[DFT-r2SCAN] hexagonal Ti6MnSn2 [P-62m]: unscreened plasma frequency = 1.58 eV, Fermi-surface rms average of vF = 1.61 ×10⁵ m/s, interconnect figure of merit ρλ = 34.1 ×10⁻¹⁶ Ω m², minimum unscreened plasma frequency = 1.41 eV, maximum plasma energy ħω_p = 1.88 eV, resistivity × MFP along the best axis = 28.0 ×10⁻¹⁶ Ω m²